| Compound | Space group | Theory | Density of states within about 0.2 eV of the Fermi level [states/eV per atom] | Mean Fermi velocity [10⁵ m/s] |
|---|---|---|---|---|
| CuSi | Immm | HSE06 hybrid DFT | 0.194 | 9.975 |